Calculated properties

(112)-oriented Yb₄SiTe₂ surface (I4̄2d, No. 122) by DFT (r2SCAN) (remark: may be polar) -> γ_surf 0.7 J/m^2
(011̄)-oriented SrSi₇P₁₀ surface (P1, No. 1) by DFT (r2SCAN) -> γ_surf 0.8 J/m^2